First-principles data

Q: What does BEEF-vdW give for an Y atom occupying a Zr lattice site in ZrIr<sub>2</sub>In (P4/mmm) (substitution level 1/8) (remark: doubtful: it includes the strain energy of another functional's geometry)?
A: The substitutional energy is -0.22 eV.

Q: What does PBEsol give for a Te atom occupying a Br lattice site in KIBr<sub>2</sub> (R-3m) (substitution level 1/14)?
A: The substitutional energy is 1.73 eV.

Task: estimate the r²SCAN+rVV10 result for Re substituting for Mg in NiAs-type MgTe (P63/mmc) (1 in 18) (remark: doubtful: it includes the strain energy of another functional's geometry).
Answer: substitutional energy 4.87 eV

Q: What does LDA give for a Te atom occupying a P lattice site (site 3 of 10) in BaSi<sub>7</sub>P<sub>10</sub> (P1) (substitution level 1/20) (remark: doubtful: it includes the strain energy of another functional's geometry)?
A: The substitutional energy is 1.14 eV.

Task: estimate the MS1 result for a Sn atom occupying a Mg lattice site (site 3 of 3) in Mg<sub>3</sub>NbIr<sub>4</sub> (P4/mmm) (substitution level 1/12) (remark: doubtful: it includes the strain energy of another functional's geometry).
Answer: substitutional energy -0.23 eV

Task: estimate the PET-OMat-S (machine-learned potential) result for Sc substituting for Nb (4-fold site) in gamma-Nb4N3 (I4/mmm) (1 in 20).
Answer: substitutional energy -1.45 eV

Task: estimate the PET-OMAD-S (machine-learned potential) result for a Hg atom occupying a Ga lattice site in Zr<sub>4</sub>GaSb (P4/mcc) (substitution level 1/4).
Answer: substitutional energy 1.22 eV

Task: estimate the LDA result for a N atom occupying a S lattice site in ordered Cd<sub>0.25</sub>Zn<sub>0.75</sub>S<sub>0.5</sub>Se<sub>0.5</sub> (P-4m2) (substitution level 1/8) (remark: doubtful: it includes the strain energy of another functional's geometry).
Answer: substitutional energy 2.88 eV

Q: What does r²SCAN give for a S atom occupying a Se lattice site (4-fold site) in zirconium diselenide (Pca2<sub>1</sub>) (substitution level 1/16)?
A: The substitutional energy is -0.36 eV.

Q: What does rVV10 give for an I atom occupying a S lattice site (site 2 of 6) in NbW<sub>3</sub>S<sub>6</sub>Te<sub>2</sub> (P3m1) (substitution level 1/18)?
A: The substitutional energy is 1.14 eV.

Task: estimate the HSE06 result for a P atom occupying an As lattice site in chalcopyrite zinc tin arsenide (substitution level 1/16) (remark: doubtful: it includes the strain energy of another functional's geometry).
Answer: substitutional energy 0.08 eV

Q: What does BEEF-vdW give for a Sn atom occupying a Nb lattice site in CrNbCN (R3m) (substitution level 1/7) (remark: doubtful: it includes the strain energy of another functional's geometry)?
A: The substitutional energy is 5.16 eV.

Task: estimate the LDA result for a S atom occupying an O lattice site in pinchite (Hg<sub>5</sub>O<sub>4</sub>Cl<sub>2</sub>) (substitution level 1/16) (remark: doubtful: it includes the strain energy of another functional's geometry).
Answer: substitutional energy 0.72 eV

Task: estimate the LDA result for a C atom occupying a N lattice site in U<sub>2</sub>N<sub>2</sub>Te (I4/mmm) (substitution level 1/10) (remark: doubtful: it includes the strain energy of another functional's geometry).
Answer: substitutional energy 3.01 eV

Q: What does HSE06 give for a Ga atom occupying a Tl lattice site in AgCuTl<sub>2</sub>Cl<sub>6</sub> (I4/mmm) (substitution level 1/8) (remark: doubtful: it includes the strain energy of another functional's geometry)?
A: The substitutional energy is 1.09 eV.

Task: estimate the r²SCAN result for an As atom occupying a Se lattice site (site 5 of 5) in Mg<sub>2</sub>Cd<sub>4</sub>Se<sub>5</sub>Te (P1) (substitution level 1/20).
Answer: substitutional energy 2.50 eV

Task: estimate the HSE06 result for an Y dopant on a U site in Ru2Si2U (No. 12) (1/6 substitution) (remark: doubtful: it includes the strain energy of another functional's geometry).
Answer: substitutional energy -0.32 eV

Q: What does PBEsol give for a Hg atom occupying a Ga lattice site in Ca<sub>3</sub>GaO (Pm-3m) (substitution level 1/7)?
A: The substitutional energy is -0.24 eV.

Task: estimate the HSE06 result for Li substituting for Al in fluorite-type PtAl2 (Fm-3m) (1 in 16) (remark: doubtful: it includes the strain energy of another functional's geometry).
Answer: substitutional energy 1.04 eV

Task: estimate the PBEsol result for a Cu atom occupying a Mn lattice site in MnFe<sub>3</sub>Co<sub>3</sub>Pt (P4mm) (substitution level 1/4) (remark: not the ground state).
Answer: substitutional energy 0.12 eV

Task: estimate the r²SCAN+D3(BJ)-ATM result for a Te atom occupying a S lattice site in FrNa<sub>2</sub>AsS<sub>4</sub> (I-42m) (substitution level 1/16) (remark: doubtful: it includes the strain energy of another functional's geometry).
Answer: substitutional energy 0.88 eV

Q: What does PET-OMat-S (machine-learned potential) give for Pb substituting for Al in MoSi2-type Au2Al (I4/mmm) (1 in 9)?
A: The substitutional energy is 2.03 eV.

Q: What does optB86b-vdW give for a Ca atom occupying a Sn lattice site in ilmenite cadmium metastannate (substitution level 1/8) (remark: doubtful: it includes the strain energy of another functional's geometry)?
A: The substitutional energy is 1.24 eV.

Q: What does vdW-DF-cx give for Sc substituting for Ba in BaNiO3 (P63mc) (1 in 6) (remark: doubtful: it includes the strain energy of another functional's geometry)?
A: The substitutional energy is 1.10 eV.

Q: What does r²SCAN give for Au substituting for Cu in Ti3Ru2Cu (P4/mmm) (1 in 4)?
A: The substitutional energy is -0.52 eV.

Task: estimate the r²SCAN+SOC result for a Pt atom occupying an Au lattice site (next to 4 In and 4 Sb) in Au<sub>3</sub>In<sub>3</sub>BiSb<sub>2</sub> (P3m1) (substitution level 1/12) (remark: doubtful: it includes the strain energy of another functional's geometry).
Answer: substitutional energy -1.03 eV

Task: estimate the PET-OMat-S (machine-learned potential) result for Ge substituting for As (4-fold site) in Mg4PbP2As2 (P4/mmm) (1 in 8).
Answer: substitutional energy 0.23 eV

Q: What does SevenNet-l3i5 (machine-learned potential) give for a Cd atom occupying an Au lattice site in Pd<sub>2</sub>AuGa<sub>2</sub> (P4/mbm) (substitution level 1/6)?
A: The substitutional energy is -0.18 eV.

Task: estimate the AM05 result for substitutional Cd in fcc iron (substitution level 1/27) (remark: doubtful: it includes the strain energy of another functional's geometry).
Answer: substitutional energy 1.00 eV

Q: What does MS1 give for an Au atom occupying a Cu lattice site (6-fold site) in SrPtCu<sub>4</sub> (P-6m2) (substitution level 1/24) (remark: doubtful: it includes the strain energy of another functional's geometry)?
A: The substitutional energy is -0.61 eV.

Q: What does r²SCAN give for a Cu atom occupying a Pd lattice site (site 3 of 3) in PtPd<sub>5</sub>GeSi<sub>2</sub> (Amm2) (substitution level 1/20)?
A: The substitutional energy is 0.80 eV.

Task: estimate the HSE06 result for a Pb atom occupying a Ge lattice site in L12 Ni<sub>3</sub>Ge (substitution level 1/8).
Answer: substitutional energy 1.87 eV